Calculated properties

Co3MnScSi in P3m1 by r2SCAN -> mean atomic volume 12.1 Å^3/atom